hexagonal 2H-MoS₂ (P63/mmc) with Mo sites 3.12% occupied by V (5.8×10²⁰ dopants/cm³), neutral dopants periodically arranged in the layered bulk, cell fixed to the undoped r2SCAN+rVV10 one, spin-orbit interaction omitted
functional: LAK on r2SCAN+rVV10 geometries
remark: not checked against measurements
p/NA: 1

2H-MoTe₂ (P63/mmc) with a substitutional Ta_Mo density of 2.6×10²⁰ cm⁻³ (2% of the Mo sublattice), neutral dopants periodically arranged in the layered bulk, cell fixed to the undoped r2SCAN+rVV10 one, spin-orbit interaction omitted
functional: r2SCAN on r2SCAN+rVV10 geometries
remark: not checked against measurements
p/NA: 1

F-43m BAs with [Ge_As] = 2.3×10²¹ cm⁻³ (6.25% of As sites), neutral dopants in a periodic supercell, undoped r2SCAN lattice parameters, without SOC
functional: TASK on r2SCAN geometries
remark: not checked against measurements
p/NA: 1

Ge (Fd-3m) substitutionally doped with 1.4×10²¹ cm⁻³ V (3.12 at.%), neutral dopants in a periodic supercell, undoped r2SCAN lattice parameters, without SOC, CBM taken at L
functional: LAK on r2SCAN geometries
remark: not checked against measurements
p/NA: 1

GaAlAs2 (P-4m2) with Mg on 12.5% of the Ga sites (1.4×10²¹ cm⁻³), ordered alloy, periodic array of neutral dopants, at the undoped r2SCAN lattice, no spin-orbit coupling
functional: r2SCAN
remark: not checked against measurements
p/NA: 1

HfS2 (P-3m1) with N on 2.08% of the S sites (6.2×10²⁰ cm⁻³), bulk layered crystal, periodic array of neutral dopants, at the undoped r2SCAN+rVV10 lattice, no spin-orbit coupling
functional: HSE06 on r2SCAN+rVV10 geometries
remark: not checked against measurements
p/NA: 1
calculated EC − EV of the undoped host: 1.854 eV

4H-SiC (P63mc) with Be on 2.78% of the Si sites (1.3×10²¹ cm⁻³), periodic array of neutral dopants, site beside 4 C (hexagonal), at the undoped r2SCAN lattice, site symmetry 3m, no spin-orbit coupling
functional: LAK on r2SCAN geometries
remark: not checked against measurements; another form is close in energy, and other methods may prefer it; one dopant per cell can't show mixed charge states
p/NA: 2

2H-MoS₂ (P63/mmc) with a substitutional Ta_Mo density of 5.8×10²⁰ cm⁻³ (3.12% of the Mo sublattice), neutral dopants periodically arranged in the layered bulk, cell fixed to the undoped r2SCAN+rVV10 one, spin-orbit interaction omitted
functional: r2SCAN on r2SCAN+rVV10 geometries
remark: not checked against measurements
p/NA: 1

heavily doped InSb (F-43m) with 3.12% substitution of Sb by Ge ([Ge] = 4.5×10²⁰ cm⁻³), neutral dopants in a periodic supercell, lattice constants fixed at the undoped r2SCAN+rVV10 values, without SOC
functional: TASK on r2SCAN geometries
remark: not checked against measurements
p/NA: 1

F-43m GaSb with [Si_Sb] = 1.1×10²¹ cm⁻³ (6.25% of Sb sites), neutral dopants in a periodic supercell, lattice constants fixed at the undoped r2SCAN+rVV10 values, without SOC
functional: HSE06 on r2SCAN geometries
remark: not checked against measurements
p/NA: 1
calculated EC − EV of the undoped host: 0.838 eV

substitutionally doped 2H-MoS₂ (P63/mmc, Zr on Mo, site fraction 12.5%, N_Zr = 2.3×10²¹ cm⁻³), neutral dopants periodically arranged in the layered bulk, cell fixed to the undoped r2SCAN+rVV10 one, spin-orbit interaction omitted
functional: LAK on r2SCAN+rVV10 geometries
remark: not checked against measurements; one dopant per cell can't show mixed charge states
p/NA: 2

hexagonal 2H-WS₂ (P63/mmc) with W sites 3.12% occupied by V (5.7×10²⁰ dopants/cm³), neutral dopants periodically arranged in the layered bulk, cell fixed to the undoped r2SCAN+rVV10 one, spin-orbit interaction omitted
functional: LAK on r2SCAN+rVV10 geometries
remark: not checked against measurements
p/NA: 1